{"formula": "Hg₄N₂ICl", "sg": "P6₃/mmc, #194", "xc": "LDA", "remark": "doubtful: it includes the strain energy of another functional's geometry", "alloy formation enthalpy from the P63/mmc parent compounds Hg₂NCl and Hg₂NI [meV atom⁻¹]": -5.671}